First-principles data

| formula | case | theory | remark | W 4f7/2 BE (vs. E$_{F}$, one-point calibration to experiment) [eV] | E$_{B}$(W 4f7/2) − E$_{B}$(substrate W 4f7/2) [eV] |
|---|---|---|---|---|---|
| W(110) with half a monolayer of O adsorbed at three-fold hollows in a (2×1) pattern | surface W atom (bonded to 2 O and 10 W, and to O of the adsorbate; 1.1 Å below the adsorbate-free surface's top heavy atom) beside the adsorbed product of the step H2O → OH* + H* (H2O dissociates at a bond to H), surface coverage 0.88 nm⁻² | PBEsol ΔSCF on r2SCAN+rVV10 geometries | its lab check passed, but had no case like this; the product may have lower forms | 31.90 | 0.51 |